Computed values

tetragonal BiMgSbO₆ (space group #113) | r²SCAN+rVV10 | magnetic moment: 0.00 Bohr magnetons per atom
triclinic PbSc₇In₇TiF₄₈ (space group #1) | r²SCAN0 | magnetic moment: 0.00 Bohr magnetons per atom
cubic Ho₅Tm₃Ir₂Ga₂ (space group #216) | DFT-r2SCAN (remark: 4f moments left out) | magnetic moment: 0.00 Bohr magnetons per atom
Cs8TaNbAs2S6 (space group P1) | HSE06+D3 | magnetic moment: 0.00 Bohr magnetons per atom
tetragonal Hg₂SnSiAs₄ (space group #82) | r²SCAN+rVV10 | magnetic moment: 0.00 Bohr magnetons per atom
Sr2Hg5In (space group Pmmn) | DFT-r2SCAN | magnetic moment: 0.00 Bohr magnetons per atom
orthorhombic Ag₂PbP₂ (space group #63) | DFT-r2SCAN | magnetic moment: 0.00 Bohr magnetons per atom
hexagonal ZnBe₂S₃ (space group #169) | DFT-r2SCAN | magnetic moment: 0.00 Bohr magnetons per atom
tetragonal CsNi₈Si₈ (space group #83) | DFT-r2SCAN | magnetic moment: 0.00 Bohr magnetons per atom
monoclinic In₂Si₂O₇ (space group #12) | DFT-HSE06 | magnetic moment: 0.00 Bohr magnetons per atom
trigonal Ca₂Hf₇O₁₆ (space group #163) | DFT-r2SCAN | magnetic moment: 0.00 Bohr magnetons per atom
monoclinic RbGdIn₈Ga₂Te₁₂ (space group #5) | r²SCAN+rVV10 (remark: the magnetic order is undecided) | magnetic moment: 0.29 Bohr magnetons per atom
monoclinic KTi₉Sn₂Bi₃ (space group #12) | r²SCAN+rVV10 | magnetic moment: 0.00 Bohr magnetons per atom
rhombohedral Ba₅W₄O₁₅ (space group #166) | r²SCAN+rVV10 | magnetic moment: 0.00 Bohr magnetons per atom
Na2Ba3O4 (space group P-3m1) | r²SCAN+rVV10 | magnetic moment: 0.00 Bohr magnetons per atom
rock-salt LaAs | DFT-r2SCAN | magnetic moment: 0.00 Bohr magnetons per atom
orthorhombic Sr₄SnTeSe (space group #24) | r²SCAN+rVV10 | magnetic moment: 0.00 Bohr magnetons per atom
trigonal MnTe₂ (space group #164) | r²SCAN+U | magnetic moment: 1.06 Bohr magnetons per atom
monoclinic TaMoC (space group #12) | DFT-r2SCAN | magnetic moment: 0.00 Bohr magnetons per atom
rhombohedral ScGe₆Te₂ (space group #166) | DFT-r2SCAN | magnetic moment: 0.00 Bohr magnetons per atom
trigonal In₁₁Ga₁₂Ge₂P₂₃ (space group #156) | DFT-HSE06 | magnetic moment: 0.00 Bohr magnetons per atom
trigonal Tl₂ReO₅ (space group #150) | DFT-r2SCAN | magnetic moment: 0.00 Bohr magnetons per atom
ScIn7O12 (space group C2/c) | DFT-r2SCAN | magnetic moment: 0.00 Bohr magnetons per atom
ErPt5Al2 (space group I4/mmm) | DFT-r2SCAN (remark: 4f moments left out) | magnetic moment: 0.00 Bohr magnetons per atom